monoclinic BaNi2Sn2 [C2/m] | DFT-r2SCAN | colour CIELAB (L*) 74 | colour CIELAB (a*) 0.00 | colour CIELAB (b*) 13 | colour CIELAB (C*) 13
monoclinic ScHf3Ge4 [Pm] | DFT-r2SCAN | colour CIELAB (L*) 74 | colour CIELAB (a*) 2 | colour CIELAB (b*) 3 | colour CIELAB (C*) 4
BiNiTe [Pmn21] | DFT-r2SCAN | colour CIELAB (L*) 81 | colour CIELAB (a*) -1 | colour CIELAB (b*) 1 | colour CIELAB (C*) 2
Ni2BeSi2 [P-3m1] | DFT-r2SCAN | colour CIELAB (L*) 70 | colour CIELAB (a*) 2 | colour CIELAB (b*) -6 | colour CIELAB (C*) 6
tetragonal HfCo2RuB [P4/mmm] | DFT-r2SCAN | colour CIELAB (L*) 77 | colour CIELAB (a*) -1 | colour CIELAB (b*) -1 | colour CIELAB (C*) 2
tetragonal Rh5CuIn4 [P4/mmm] | DFT-r2SCAN | colour CIELAB (L*) 77 | colour CIELAB (a*) 1 | colour CIELAB (b*) 1 | colour CIELAB (C*) 2
BaIn2Ge2 [I4/mmm] | DFT-r2SCAN | colour CIELAB (L*) 77 | colour CIELAB (a*) 1 | colour CIELAB (b*) 0.00 | colour CIELAB (C*) 1
tetragonal Sr2NiPt3Sb4 [P-4m2] | DFT-r2SCAN | colour CIELAB (L*) 72 | colour CIELAB (a*) 2 | colour CIELAB (b*) 8 | colour CIELAB (C*) 9
rhombohedral Ge2Te3 [R-3m] | r2SCAN+rVV10 | colour CIELAB (L*) 72 | colour CIELAB (a*) 3 | colour CIELAB (b*) -12 | colour CIELAB (C*) 12
NbRuB [P-62m] | DFT-r2SCAN | colour CIELAB (L*) 79 | colour CIELAB (a*) 3 | colour CIELAB (b*) -1 | colour CIELAB (C*) 3
tetragonal Pd6PtCu [P4/mmm] | DFT-r2SCAN | colour CIELAB (L*) 87 | colour CIELAB (a*) 2 | colour CIELAB (b*) 3 | colour CIELAB (C*) 4
tetragonal BaNdMn2O5 [P4/mmm] | r2SCAN+U | colour CIELAB (L*) 39 | colour CIELAB (a*) -2 | colour CIELAB (b*) -9 | colour CIELAB (C*) 9
Ca2Au3Zn4Ge [P-4m2] | DFT-r2SCAN | colour CIELAB (L*) 88 | colour CIELAB (a*) -3 | colour CIELAB (b*) 4 | colour CIELAB (C*) 5
hexagonal KAu5 [P6/mmm] | DFT-r2SCAN | colour CIELAB (L*) 78 | colour CIELAB (a*) -5 | colour CIELAB (b*) 4 | colour CIELAB (C*) 7
orthorhombic ScMg2Ir [Cmcm] | DFT-r2SCAN | colour CIELAB (L*) 73 | colour CIELAB (a*) 5 | colour CIELAB (b*) -1 | colour CIELAB (C*) 6
monoclinic Ir3Te4Se2 [C2/m] | DFT-r2SCAN | colour CIELAB (L*) 73 | colour CIELAB (a*) 2 | colour CIELAB (b*) -4 | colour CIELAB (C*) 4
orthorhombic Sc5MgIr6 [Immm] | DFT-r2SCAN | colour CIELAB (L*) 80 | colour CIELAB (a*) 0.00 | colour CIELAB (b*) 23 | colour CIELAB (C*) 23
tetragonal CaLa3Zn4 [P4/mmm] | DFT-r2SCAN | colour CIELAB (L*) 83 | colour CIELAB (a*) -4 | colour CIELAB (b*) -2 | colour CIELAB (C*) 4
orthorhombic Mg2Pd3Al5 [Cmc2_1] | DFT-r2SCAN | colour CIELAB (L*) 85 | colour CIELAB (a*) 0.00 | colour CIELAB (b*) 5 | colour CIELAB (C*) 5
tetragonal Fe9ZnSi2 [I4/mmm] | DFT-r2SCAN | colour CIELAB (L*) 80 | colour CIELAB (a*) -2 | colour CIELAB (b*) 4 | colour CIELAB (C*) 5
rhombohedral SrCa2Mg2In2 [R-3m] | DFT-r2SCAN | colour CIELAB (L*) 80 | colour CIELAB (a*) -2 | colour CIELAB (b*) 4 | colour CIELAB (C*) 5
tetragonal Mg2Ir5ZnP2 [P4/mbm] | DFT-r2SCAN | colour CIELAB (L*) 79 | colour CIELAB (a*) -1 | colour CIELAB (b*) 5 | colour CIELAB (C*) 5
tetragonal Hf4CuAg [P4/mmm] | DFT-r2SCAN | colour CIELAB (L*) 77 | colour CIELAB (a*) 0.00 | colour CIELAB (b*) -3 | colour CIELAB (C*) 3
La2NiRh2 [Cmce] | DFT-r2SCAN | colour CIELAB (L*) 78 | colour CIELAB (a*) 2 | colour CIELAB (b*) 0.00 | colour CIELAB (C*) 2